Simulation summary

| compound | symmetry | case | method | remark | ⁶⁹Ga principal hyperfine coupling constant (smallest in magnitude) [MHz] | intermediate-magnitude principal value of the ⁶⁹Ga hyperfine tensor [MHz] | ⁶⁹Ga A-tensor eigenvalue of largest magnitude [MHz] |
|---|---|---|---|---|---|---|---|
| gallium nitride | - | fluorine-magnesium pair (F<sub>N</sub>–Mg<sub>Ga</sub>), charge 0, spin 1/2, about C1 symmetry, nucleus: Ga with 4 N at 1.94 to 1.95 Å, 3.14 Å from the atom with the most spin | HSE | this charge is never the stable one; the isotropic part lacks core polarization | 68.1 | 68.6 | 78.3 |
| β-Ga2O3 | C2/m | Hf on Ga's site next to Li on Ga's site, charge 0, spin 1/2, on the Ga site with 6 O at a mean 2.00 Å and the Ga site with 6 O at a mean 2.00 Å, about C1 symmetry, nucleus: Ga with 4 O at 1.80 to 1.88 Å, 3.3 Å from the atom with the most spin | HSE | the isotropic part lacks core polarization | -5.08 | -6.32 | -6.63 |
| gallium arsenide | - | tungsten incorporated on the gallium sublattice (W<sub>Ga</sub>), charge +1, spin 1, about Td symmetry, nucleus: Ga with 4 As at 2.45 to 2.49 Å, 4.04 Å from the atom with the most spin, mean of 12 alike | HSE | the isotropic part lacks core polarization | 49.7 | 49.7 | 58.7 |